Calculated properties

Q: What does optB88-vdW//rev-vdW-DF2 give for the reaction Ru(Me-amd)2(CO)2* + O* → Ru(CH3NC(CH3)NCH2)(Me-amd)(CO)2* + OH* on Ru(0001) (Me-amd: N,N'-dimethylacetamidinate) (remark: the same calculation in rev-vdW-DF2 missed its lab check; the barrier may be far too high, as the path may not begin at the reactant's lowest pose)?
A: The ΔE‡ from the separately adsorbed reactants is 1.39 eV.

Q: What does r²SCAN+rVV10 give for a C atom (in C2H6Al; bonded to 3 H and Al; one of 2 alike) of the adsorbed product of the step AlMe3 → AlMe2* + Me* on Ge(100)-p(2×2) (clean, buckled dimers) (areal coverage of 0.78 per square nanometer) (remark: the product may have lower forms)?
A: The shortest C–H bond length is 1.09 Å, the longest C–H bond length is 1.10 Å, the length of the C–Al bond is 1.96 Å and the height above the topmost non-hydrogen atom of the adsorbate-free surface is 1.8 Å.

Task: estimate the LAK on r²SCAN geometries result for a Ga atom (bonded to 5 O; 3.90 Å from the defect) at an O vacancy (charge +2; the missing O was bonded to 1 In and 3 Ga; nearest metals In at 2.0 Å, Ga at 2.3 Å, Ga at 2.3 Å, Ga at 2.6 Å and Ga at 3.4 Å) in amorphous indium gallium zinc oxide with an atomic ratio of In:Ga:Zn = 1:2:1 (remark: such values missed their lab check; a learned potential made the glass; includes a lasting rearrangement of the glass).
Answer: ⁷¹Ga C_Q 12.4 MHz

Task: estimate the G0W0@ωB97X-D3(BJ)//ωB97X-D3(BJ) result for gaseous AgCp (name: (cyclopentadienyl)silver) (remark: not checked against measurements).
Answer: binding energy of occupied level 13 counted down from the HOMO, degenerate levels counted once 25.7 eV